At the r²SCAN level, a neutral Sc-site vacancy in ZrSc6S8 (#225) (periodic cell with 30 atoms) shows a density of states N(E) averaged over approximately E_F ± 0.4 eV of 0.448 states/eV per atom.

According to DFT-LDA, ScBaSi (#129) has a density of states N(E) averaged over approximately E_F ± 0.4 eV of 0.828 states/eV per atom.

According to r2SCAN+rVV10, PdSeS (P3m1) has a density of states N(E) averaged over approximately E_F ± 0.4 eV of 0.331 states/eV per atom.

According to DFT-LDA, a neutral Ti-site vacancy (3-fold site) in Ti7As2S2 (#44) (periodic cell with 33 atoms) has a density of states N(E) averaged over approximately E_F ± 0.4 eV of 0.788 states/eV per atom.

According to GGA-PBEsol, WTa2Ru5 (Fmm2) has a density of states N(E) averaged over approximately E_F ± 0.4 eV of 0.884 states/eV per atom, a shear modulus (VRH average) of 68.71 GPa, a Young's modulus (Voigt–Reuss–Hill average) of 191.1 GPa, a highest phonon frequency at q = 0 for the cell used in the calculation of 249.1 cm⁻¹, a Poisson's ratio (Hill) of 0.391 and an isotropic aggregate V_P of 5.081 km/s.

At the GGA-PBEsol level, Ga2Ni5Pt (#139) shows a density of states N(E) averaged over approximately E_F ± 0.4 eV of 0.973 states/eV per atom, a spin polarization around the Fermi energy of -26.81 % and a maximum local spin moment of 0.336 μB.

According to r2SCAN+SOC, neutral S on the Au site in GaCu2AuS4 (#121) (periodic cell with 32 atoms) has a density of states N(E) averaged over approximately E_F ± 0.4 eV of 0.567 states/eV per atom.

At the rVV10 level, neutral Se on the Te site (site 2 of 4) in Hf4SSe3Te4 (#6) (periodic cell with 24 atoms) shows a density of states N(E) averaged over approximately E_F ± 0.4 eV of 0.168 states/eV per atom.

According to GGA-PBEsol, Sn substituting for Ga in La2Ni3Ga2 (P21/m) (1 in 8) has a density of states N(E) averaged over approximately E_F ± 0.4 eV of 0.669 states/eV per atom.

According to r²SCAN, C substituting for N (site 6 of 7) in Hf2Ti2Cr3N7 (R3m) (14.3% C) (remark: doubtful) has a density of states N(E) averaged over approximately E_F ± 0.4 eV of 0.260 states/eV per atom, a spin polarization around the Fermi energy of -35.43 %, a total spin moment m_s of the cell of 6.243 μB and a maximum local spin moment of 2.327 μB.

According to r2SCAN+SOC, a neutral Ir-site vacancy in Ir2SrB2 (#70) (periodic cell with 30 atoms) has a density of states N(E) averaged over approximately E_F ± 0.4 eV of 0.227 states/eV per atom.

At the OFR2 level, AlZr3N2 (#194) shows a density of states N(E) averaged over approximately E_F ± 0.4 eV of 0.440 states/eV per atom.

At the r²SCAN level, the neutral H interstitial in Ir3La7 (#186) (periodic cell with 40 atoms) shows a density of states N(E) averaged over approximately E_F ± 0.4 eV of 0.973 states/eV per atom.

According to r2SCAN+SOC, a neutral Au-on-Cu antisite in AuCu2Zn (P4/mmm) (32-atom cell) has a density of states N(E) averaged over approximately E_F ± 0.4 eV of 0.294 states/eV per atom.

According to GGA-PBEsol, IrAg2F6 (#162) has a density of states N(E) averaged over approximately E_F ± 0.4 eV of 0.616 states/eV per atom, a spin polarization around the Fermi energy of -46.60 % and a maximum local spin moment of 0.522 μB.

According to r²SCAN, Zn at the Ge position in Cu2GeS3 (#44) (sublattice concentration 1/5) has a density of states N(E) averaged over approximately E_F ± 0.4 eV of 0.311 states/eV per atom.

According to DFT-LDA, Ag at the In position in GaIn3Rh3 (#166) (16.7% Ag doping) has a density of states N(E) averaged over approximately E_F ± 0.4 eV of 0.477 states/eV per atom.

At the GGA-PBEsol level, Ag at the Ir position (next to 7 Ir and 5 Ti) in Ir2Ti (#12) (sublattice concentration 1/24) shows a density of states N(E) averaged over approximately E_F ± 0.4 eV of 0.619 states/eV per atom.

At the HSE level, In at the Sn position (next to 3 Ge and 1 Sn) in Sn3Ge3Si2 (#6) (sublattice concentration 1/12) shows a density of states N(E) averaged over approximately E_F ± 0.4 eV of 0.125 states/eV per atom.

According to BEEF-vdW, Cd at the Mg position (site 3 of 3) in AlPt3Mg2 (#65) (sublattice concentration 1/12) has a density of states N(E) averaged over approximately E_F ± 0.4 eV of 0.284 states/eV per atom.

At the GGA-PBEsol level, Sc5Ir6Sn (C2/m) shows a density of states N(E) averaged over approximately E_F ± 0.4 eV of 0.314 states/eV per atom.

According to r²SCAN, a neutral P vacancy in Nb4B2SnP (P-6m2) (32-atom cell) has a density of states N(E) averaged over approximately E_F ± 0.4 eV of 0.429 states/eV per atom.

According to GGA-PBEsol, Co at the Mn position (site 4 of 4) in Mn8Ta3Hf (#156) (12.5% Co doping) has a density of states N(E) averaged over approximately E_F ± 0.4 eV of 1.338 states/eV per atom, a spin polarization around the Fermi energy of -2.60 %, a total spin moment m_s of the cell of 0.459 μB and a maximum local spin moment of 0.297 μB.

At the r²SCAN level, Bi at the Nb position in Pt2Nb (#71) (sublattice concentration 1/9) shows a density of states N(E) averaged over approximately E_F ± 0.4 eV of 0.564 states/eV per atom.